Within GAM, In<sub>Zn</sub> in cubic Zn<sub>4</sub>P<sub>6</sub>N<sub>12</sub>O (I-43m) (1 in every 8 substituted) is found to have a computed width of the largest electronic gap close to E<sub>F</sub> of 1.719 eV and a computed occupied-unoccupied gap of 0.421 eV.